DFT-r2SCAN gives AsBrZn2 (#122) (lattice fixed to that of Zn2PBr) a mean distance to the nearest neighbour of 2.410 Å and a mean distance from the As site to its 4 nearest neighbours of 2.331 Å.
HSEsol predicts that Al2CdO6Sn (#164) has a calculated smallest direct gap of 0.445 eV.
DFT-PBEsol gives Al4NbZr (#216) a density of states within about 0.2 eV of the Fermi level of 0.394 states/eV per atom, a shear modulus (Hill average) of 96.00 GPa, a Young's modulus (Hill average) of 232.2 GPa, an elastic constant C11 of 269.7 GPa, an elastic constant C12 of 64.96 GPa and an elastic constant C44 of 91.95 GPa.
r2SCAN-L gives S3SeTaTi (#156) (lattice fixed to that of HfTaS3Se) a density of states within about 0.2 eV of the Fermi level of 0.482 states/eV per atom.
LDA+SOC predicts that At2Pb (#186) has an electron effective mass of 0.09 electron masses.
DFT (LDA) gives Hg5MgSe4Te2 (#156) ((0001)-plane biaxial strain: +2%) a calculated band gap of 0.0 eV.
HSE06+D3(BJ) gives BiGeTe3 (#148) (+1.5% axial strain in the [1-100] direction) a volume of 31 Å³ per atom.
MACE-MPA-0 (machine-learned potential) gives AgCdZr6 (#200) a shear modulus (Hill average) of 37.32 GPa, a Young's modulus (Hill average) of 99.21 GPa, an elastic constant C11 of 164.1 GPa, an elastic constant C12 of 63.21 GPa, an elastic constant C44 of 30.44 GPa and a Poisson's ratio (Hill average) of 0.329.
PET-OMAD-S (machine-learned potential) gives TiTaCu2 (P-6m2) (remark: without LO-TO splitting) a highest zone-center phonon of 234 cm⁻¹.
DFT-r2SCAN gives HfSbTi (#129) a lattice constant a of 3.918 Å, a lattice constant c of 7.846 Å, a density of 9.601 g/cm³ and a mean distance to the nearest neighbour of 2.829 Å.
HISS gives AsBiNbTa (#7) a calculated band gap of 0.0 eV.
DFT-PBEsol gives AsGa4NP2 (#6) a formation energy of -0.3 eV per atom.
DFT (LDA) predicts that AgB2CuS4 (#82) ((100)-plane biaxial strain: +2.4%) has a lowest optical phonon at the zone centre (negative if imaginary) of 68.91 cm⁻¹.
MACE-MPA-0 (machine-learned potential) gives TaV5 (#65) (remark: without LO-TO splitting) a highest zone-center phonon of 211 cm⁻¹.
DFT-r2SCAN gives Al2S3 (Pbcn) (on the lattice of Ga2S3) (remark: without LO-TO splitting) a highest zone-center phonon of 411 cm⁻¹.
DFT-PBEsol predicts that AsIn6P5 (#25) has a formation energy of -0.2 eV per atom.